HSE06 ΔSCF on r2SCAN+rVV10 geometries gives a surface N atom (bonded to 3 Si; 2.0 Å below the adsorbate-free surface's top heavy atom) beside reacted acetic acid (split into C2H3O2 (on Si) and H (on N)) on bare β-Si3N4(10-10) (coverage 0.76 per nm²) (remark: its lab check passed, but had no case like this; other products may be lower) a core-level N 1s binding energy (from the vacuum level of the adsorbate-free surface, calibrated to one measured line) of 403.20 eV and a core-level N 1s binding-energy shift (relative to the substrate's own line) of -0.39 eV.